Simulation summary

1. triclinic Ga₃Al₅P₄As₄ in P1, triclinic, silicon-for-gallium substitution (Si(Ga)) (site 3 of 3), 1 in 6: LDA (remark: doubtful: it includes the strain energy of another functional's geometry) ΔE_sub 1.21 eV
2. tetragonal tantalum arsenide in I4₁md, tetragonal, antimony-for-tantalum substitution (Sb(Ta)), 1 in 18: HSE06 ΔE_sub 4.79 eV
3. tetragonal FeNiAu₂ intermetallic in P4mm, tetragonal, palladium-for-nickel substitution (Pd(Ni)), 1 in 8: SevenNet-0 (machine-learned potential) (remark: doubtful: it relaxed to a cell whose proportions differ from the given one's by over 8%) ΔE_sub 0.12 eV
4. trigonal magnesium tantalum oxide Mg₃Ta₆O₁₁ in P3̄m1, trigonal, phosphorus-for-oxygen substitution (P(O)) (next to 4 Ta), 1 in 22: r2SCAN ΔE_sub 6.60 eV